DFT results

When ScMo2Cr [P2/m] (+1% biaxial strain in the (100) plane) is calculated with MACE-MPA-0 (machine-learned potential), the atomic volume is 15.8 A^3/atom. When CuAu-ordered Ga2PAs [P-4m2] is calculated with GGA-PBEsol, the polycrystalline shear modulus in the Voigt-Reuss-Hill approximation is 48.01 GPa, the VRH-averaged elastic modulus E is 119.2 GPa, the second-order elastic constant C11 is 150.1 GPa, the second-order elastic constant C12 is 26.56 GPa and the second-order elastic constant C13 is 54.35 GPa.